Simulation summary

thermal ALD of PtSi on Si-terminated PtSi(011) (axes b < a < c) from Pt(CH3)3Cp, then SiHCl3, then H2, doses: 10 Pa for 2 s then 100 Pa for 10 s then 100 Pa for 10 s, with 5 s purges by a mean-field microkinetic model on r²SCAN+rVV10//rev-vdW-DF2 (worse than guessing on published processes) (remark: this model missed its lab check; the model has no sink for the precursor's carbon, so any that stays limits growth; saturation is unsure, as dense layers rebuild the surface; no growth of PtSi, with solid SiC favoured; that may be false, as this functional puts deposition too far uphill) -> net per-cycle Pt growth at 100 °C 0.00 atoms/nm², net per-cycle Si growth at 100 °C 0.00 atoms/nm², net per-cycle Pt growth at 200 °C 0.00 atoms/nm², net per-cycle Si growth at 200 °C 0.00 atoms/nm²